Simulation summary

- CoNi4Si10 (space group Immm), -2% biaxial strain in the (100) plane: PBEsol unit cell dimension a 3.868 Å, b 5.233 Å, unit-cell parameter c 18.61 Å, density 5.064 g/cm^3, avg. NN distance rNN 2.278 Å, shortest center-to-vertex distance in the Ni coordination polyhedron 2.277 Å
- La2CH2 (space group I-4m2): r2SCAN unit cell dimension a 4.284 Å, unit-cell parameter c 14.29 Å, density 3.694 g/cm^3, avg. NN distance rNN 2.411 Å, shortest center-to-vertex distance in the H coordination polyhedron 2.386 Å, longest H bond length in the first coordination shell 2.449 Å
- GaSc3O6 (space group R3), +1% biaxial strain in the (0001) plane: r2SCAN+rVV10 CBM effective mass 1.94 m_0
- CsRbSnI6 (space group F-43m): PET-OMat-S (machine-learned potential) bulk elastic modulus 10 GPa
- In4Al2As5Sb (space group Cm): PET-MAD-S 1.6 (machine-learned potential) formation energy from the elements -0.38 eV per atom
- TiVO4 (space group P21/c), +1.5% biaxial strain in the (001) plane, other dimensions held: r2SCAN (remark: doubtful) density of electronic states g(E) within roughly 0.4 eV on either side of the Fermi level 0.342 states/eV per atom, degree of spin polarisation around EF 97.98 %
- YTaBr2Cl6 (space group P1), +0.5% uniaxial strain along [001]: PBE+D3(BJ) CBM effective mass 2.25 m_0
- ordered Sn0.25Ge0.25Si0.5O2 (space group C2), +0.8% uniaxial strain along [100]: r2SCAN+rVV10 CBM effective mass 0.54 m_0
- ScGaAl2S6 (space group R3): PBE computed min. direct gap 1.931 eV
- BSb, sheet: PBEsol+D3(BJ) electron affinity χ 4.13 eV
- ordered Ge0.25Si0.75 (space group P3m1), +1.2% biaxial strain in the (0001) plane: GFN1-xTB (tight binding) computed VBM–CBM gap 0.31 eV
- ordered Sn0.5Si0.5O2 (space group P-3m1): r2SCAN (remark: doubtful) hole eff. mass (directional harmonic avg.) 2.342 m_0